Calculated properties

When tetragonal Sc2TiInN (scandium titanium indium nitride) (P4/mmm, no. 123) is calculated with PBEsol+DMFT, the calculated electronic band gap is 0.0 eV.
We ran RPA@PBEsol on cubic intermetallic HfNi5 (F-43m, no. 216) (remark: doubtful: it includes the strain energy of another functional's geometry) and found that its formation energy is -0.3 eV atom⁻¹.
We ran r2SCAN on tetragonal intermetallic TaPd2 (I4/mmm, no. 139) and found that its lowest zone-center optical phonon frequency (negative if imaginary) is 126.2 1/cm.
We ran PBEsol+DMFT on trigonal LiRuF6 (lithium ruthenium fluoride) (P312, no. 149) (ε_biax = +3% in the (11-20) plane, all other strains zero) and found that its calculated electronic band gap is 1.7 eV.
When Sn3NiN (Cmcm) is calculated with PBEsol, the formation energy is 0.2 eV atom⁻¹.
We ran r2SCAN on LiAgGa2Te4 (I-4) and found that its static dielectric constant is 10.
We ran PBEsol on tetragonal Cs2K2Mg4SbAs3 (I4mm, no. 107) (-0.75% isotropic strain within the (001) plane) (remark: without LO-TO splitting) and found that its ω_max(Γ) is 310 1/cm.
When tetragonal ordered Zr0.25Ti0.75C (I4/mmm, no. 139) is calculated with SevenNet-l3i5 (machine-learned potential), the mean atomic volume is 11 Å^3/atom.
When zircon-type hafnium orthosilicate (ε_biax = +2% in the (100) plane, all other strains zero) is calculated with r2SCAN, the ΔE vs. the undeformed cell is 16.01 meV per atom and the average of the two in-plane principal stresses (tension taken as positive) is 11.32 GPa.
When cubic intermetallic ZnRh2 (Fd-3m, no. 227) is calculated with PBEsol, the mean atomic volume is 15 Å^3/atom.
We ran r2SCAN on Mg2GeO4 (Imma) (at 12 GPa) and found that its calculated Eg^dir is 4.126 eV. In experiments on Mg2GeO4 (spinel, Fd-3m), the optical gap is 5.1 eV (film, spectroscopic ellipsometry).
When Sc2InN3 (Immm) (+1% uniaxial strain along [100]) is calculated with GLLB-SC, the calculated electronic band gap is 2.8 eV.